Computed values

monoclinic hafnium oxide (P2$_{1}$/c, no. 14), Nb$_{\mathrm{Hf}}$–Ca$_{\mathrm{Hf}}$, charge -2, spin 1/2, about C1 symmetry, nucleus: O with 1 Nb at 2.03 Å and 2 Hf at 2.06 to 2.11 Å, 2.03 Å from the atom with the most spin by HSE => smallest-magnitude principal value of the ¹⁷O hyperfine tensor -4.38 MHz, ¹⁷O A-tensor eigenvalue of intermediate magnitude 6.15 MHz, ¹⁷O HFC principal value A$_{ii}$ (greatest in magnitude) 7.80 MHz, core spin-polarisation contribution to A$_{iso}$(¹⁷O) 1.31 MHz